Simulation summary

Calculations on wurtzite Al0.75Sc0.25N with La on 8.33% of the cation sites ((0001) film at -1% biaxial strain, one quasi-random Al32Sc12La4N48 cell) with r2SCAN+rVV10 (remark: not checked against measurements) yield a static dielectric tensor component ε_11 = ε_22 at constant strain (3 ∥ c) of 10.75 and a static dielectric constant parallel to c at constant strain, ε_∥^S of 14.28.
With a collision-limit estimate on ωB97M-V//PBE0-D3(BJ), we obtain for the gas-phase reaction P(NH2)3 → P(NH2)2 + NH2 (remark: not checked against measurements) a log10 of the upper-bound first-order rate constant (s⁻¹) in the high-pressure limit at 200 °C of -19.6, a log10 of the upper-bound first-order rate constant (s⁻¹) in the high-pressure limit at 300 °C of -12.9 and a log10 of the upper-bound first-order rate constant (s⁻¹) in the high-pressure limit at 400 °C of -8.2.
With harmonic transition-state theory on optB88-vdW//rev-vdW-DF2, we obtain for the reaction SiI₃CH₂CHCH₂* → CH₂CHCH₂* + SiI₃* on Si-terminated PtSi(011) (axes b < a < c) (remark: the same calculation in rev-vdW-DF2 missed its lab check on barriers; a pose with a barely broken bond is lower; a much lower path may exist; only an estimate, as no saddle converged) a log10 k_b (s⁻¹ per site, unit coverages) at 300 °C of -2.8.
Calculations on a Si dangling bond (backed by three Si, a centre of the Pb family) near the interface of (110)-oriented Si with a HfO₂/SiO₂ stack on top (distance from interface 1 0.8 Å, within Si, upper (110) face adjoining SiO₂) with r2SCAN (remark: one site in one model; shallow levels aren't counted) yield a thermodynamically stable charge state with the Fermi level at the Si valence band maximum of 0.00 e and a thermodynamically stable charge state for E_F at the Si CBM of -1 e.